- Ir-Zn-Ga compound IrZnGa4 in I4/mcm, neutral missing zinc atom (v_{Zn}), calculated in a cell of 24 atoms: DFT-r2SCAN mean outward shift of the defect site's first shell of neighbours -0.129 Å, largest shift of a host atom 0.218 Å
- I in C2, neutral lattice vacancy (v_{I}) (site 1 of 4), calculated in a cell of 24 atoms: r2SCAN+D3(BJ) mean outward shift of the defect site's first shell of neighbours -0.191 Å, largest shift of a host atom 0.294 Å
- Fe-Co-Pd-Ni compound Fe6Co2PdNi3 in P2/m, neutral nickel-on-iron antisite defect (Ni_{Fe}) (next to 2 Co, 4 Fe, 5 Ni and 1 Pd), calculated in a cell of 24 atoms: DFT-PBEsol mean outward shift of the defect site's first shell of neighbours -0.013 Å, largest shift of a host atom 0.037 Å
- CrVO4-type AlPO4, neutral missing phosphorus atom (v_{P}), calculated in a cell of 48 atoms: DFT-r2SCAN mean outward shift of the defect site's first shell of neighbours 0.050 Å, largest shift of a host atom 0.239 Å
- InAl2As2Sb in P3m1, neutral missing antimony atom (v_{Sb}) (next to 1 Al and 3 In), calculated in a cell of 48 atoms: DFT-r2SCAN mean outward shift of the defect site's first shell of neighbours -0.336 Å, largest shift of a host atom 0.646 Å
- Ca-Bi compound Ca5Bi3 in P63/mcm, neutral missing calcium atom (v_{Ca}) (3-fold site), calculated in a cell of 32 atoms: DFT-r2SCAN mean outward shift of the defect site's first shell of neighbours -0.037 Å, largest shift of a host atom 0.267 Å
- W2Se3Te in P-6m2, neutral missing tungsten atom (v_{W}) (site 3 of 3), calculated in a cell of 36 atoms: r2SCAN+rVV10 mean outward shift of the defect site's first shell of neighbours 0.051 Å, largest shift of a host atom 0.087 Å
- Cd4SnS4Se in R3m, neutral Cd-on-S antisite (site 1 of 4), 30-atom cell: DFT-r2SCAN mean outward shift of the defect site's first shell of neighbours 0.176 Å, largest shift of a host atom 0.205 Å